PtAl2 (space group Fm-3m), interstitial S, most stable site, S takes a site of Pt and pushes that atom out, S next to 8 Al, host Pt displaced off the lattice sites, S taken from H2S with release of H2
functional: r2SCAN meta-GGA
remark: not checked against measurements; the lowest interstitial has a host atom off its site, which may take a high barrier to reach; in the undisturbed crystal it would dissolve less, bind to vacancies much more strongly and perhaps move faster
energy of solution ΔE$_{sol}$ (ZPE not included): 0.04 eV
heat of solution with zero-point correction: -0.07 eV

an extra Mn atom in hydrogenated amorphous silicon carbonitride (SiCN:H) with 39% H, charge 0, mean over cells' lowest sites
functional: r2SCAN meta-GGA
remark: not checked against measurements; the glass is a bond-switching model; the glass settled further in some cells
formation energy in the Mn-rich limit (bulk Mn reference): 1.00 eV
solution energy with a gas-phase Mn atom as reference: -2.22 eV

additional germanium atom in the amorphous Ru$_{72}$B$_{28}$ matrix, relaxed from the largest voids, mean over sites
functional: RPBE on r²SCAN geometries
remark: not checked against measurements; a learned potential made the glass
formation energy in the Ge-rich limit (bulk Ge reference): 0.32 eV

NbB$_{2}$ (space group P6/mmm, #191), V_Nb–F complex, F next to 1 B, host B displaced off the lattice sites, including the vacancy's formation, F taken from F2 gas, removed Nb referred to the pure element
functional: r²SCAN+rVV10 on rescaled r²SCAN geometries
remark: not checked against measurements; the real crystal is probably full of vacancies, unlike this ideal one
energy of solution ΔE$_{sol}$ (ZPE not included): 1.25 eV
E$_{sol}$ incl. r2SCAN ZPE: 1.31 eV